{"compound": "ordered W0.5Mo0.5Te0.5S1.5", "system": "ultrathin sheet", "method": "SevenNet-l3i5 (machine-learned potential)", "E_mix (reference: WMoTe4 and WMoS4 sheets of the same type) [meV/atom]": 45.62}
{"compound": "WMoTe2S2", "system": "sheet", "method": "optB88-vdW", "remark": "doubtful: it includes the strain energy of another functional's geometry", "E_mix (reference: WMoTe4 and WMoS4 sheets of the same type) [meV/atom]": -70.50}